Calculated properties

We ran rev-vdW-DF2 on SiHCl2 adsorbed on Co/Si-terminated CoSi(100) precovered with 3.2 Me-amd per nm² (1.56 nm² cell, Me-amd: N,N'-dimethylacetamidinate) (remark: this method missed its lab check on clean surfaces; the layer has a lower arrangement that the search missed) and found that its formation energy (against HCl(g), SiH4(g) and H2(g)) is -2.15 eV.

When Al(acac) adsorbed on Rh(100) (acac: acetylacetonate) is calculated with r²SCAN+rVV10//rev-vdW-DF2 (remark: the same calculation in rev-vdW-DF2 missed its lab check), the formation energy (against Al(s), CH4(g), H2O(g) and H2(g)) is 1.57 eV.